Calculated properties

HSE06 run on GeSb4Se7 [P-3m1], +1% uniaxial strain along [1-100] finished: calculated Eg = 0.35 eV
r2SCAN run on Hg3SSe2 [P3m1], on the lattice of Cd3SSe2 finished: calculated Eg = 0.00 eV
HSE06+D3(BJ) run on P2SSe2 [C2/m], at 0.5 GPa finished: calculated Eg = 0.71 eV
r2SCAN run on Ni2CoSi [F-43m] finished: calculated Eg = 0.00 eV
MVS run on Ga4BAs3Sb2 [Cm] finished: calculated Eg = 0.99 eV
r2SCANh run on Hf2Sn3S6Se4 [P3m1] finished: calculated Eg = 1.48 eV
r2SCANh run on CdMg7S6Se2 [P3m1] finished: calculated Eg = 3.53 eV
HSE06 run on AgCu2AsTe3S [Cm] (remark: doubtful) finished: calculated Eg = 0.27 eV
r2SCAN+D3(BJ)-ATM run on Hf2IrAl5 [C2/m] finished: calculated Eg = 0.00 eV
HSE06 run on Ba2ZnF6 [I4/mmm], -1% biaxial strain in the (110) plane finished: calculated Eg = 7.21 eV
HSE06 run on SrCaNI [R3m] finished: calculated Eg = 3.13 eV
HSE06 run on SrCu3Ge4O12 [Im-3], +1% biaxial strain in the (001) plane finished: calculated Eg = 3.56 eV
HSE06 run on Au8Ag2InGa [P2/m] finished: calculated Eg = 0.00 eV
HSE06 run on MgMnSi [P4/nmm], +2.4% uniaxial strain along [001] finished: calculated Eg = 0.00 eV
HSE06 run on H4CrO2Cl2 [C2/m], spins 120° spiral finished: calculated Eg = 3.93 eV
PBEsol run on Cd2SnGeP2Bi2 [C2] finished: calculated Eg = 0.00 eV